{"compound": "Ir2PtPdSi4", "space_group": "Pm, monoclinic", "method": "PBEsol", "minimum distance from Pt to its nearest neighbors [Å]": 2.402, "longest center-to-vertex distance in the Pt coordination polyhedron [Å]": 2.971}
{"compound": "CaSnSe2", "space_group": "R-3m, rhombohedral", "method": "revTPSS", "average electron effective mass [m_e]": 0.21}
{"compound": "ScGaO3", "space_group": "R32, rhombohedral", "method": "r2SCAN", "remark": "doubtful", "reciprocal of the direction-averaged inverse hole effective mass [m_e]": 1.386}
{"compound": "RuCuTi2", "space_group": "P4/mmm, tetragonal", "method": "rev-vdW-DF2", "cell volume per atom [Å3/atom]": 14}